Calculated properties

crystal, system, method, remark, forward activation barrier from the adsorbed reactant [eV]
reaction CoCp(CO)2* → Co(cyclo[CCHCHCHCH])(CO)2* + H* on Si-terminated CoSi2(111) precovered with 3.4 (Cp) per nm², in-plane cell area 1.49 nm², RPBE//rev-vdW-DF2, "the barrier may be far too high, as the path may not begin at the reactant's lowest pose; the surface itself rearranges; the layer rearranges into a higher form than its reference, and a lower one may exist; the search may have missed a lower arrangement of the layer; the reactant is unbound in this method, so this means little", 3.49